Q: What does v2-sregTM give for a slab model of the (100) surface of Y$_{8}$Ti (≈10-Å-thick layer, film plane {110} in the underlying cubic frame, outermost Y exchanged for Sc)?
A: The electron work function is 3.4 eV.

Task: estimate the HSE06 result for a neutral vacancy on the O sublattice ($\mathrm{V_{O}}$) (site 1 of 3) in double perovskite Ca$_{2}$AlNbO$_{6}$ (40 atoms per supercell).
Answer: calculated maximum bandgap in the neighbourhood of the Fermi energy 3.594 eV and calculated gap between the highest occupied and lowest unoccupied levels 1.335 eV

Q: What does PBEsol give for the (001) surface of NbFeGe (Pnma) (10.5 Å film) (remark: doubtful)?
A: The γ$_{surf}$ is 2.8 J/m².

Q: What does PBEsol give for trigonal YZr$_{2}$N$_{3}$ (P-3m1)?
A: The average volume per atom is 12 A^3/atom.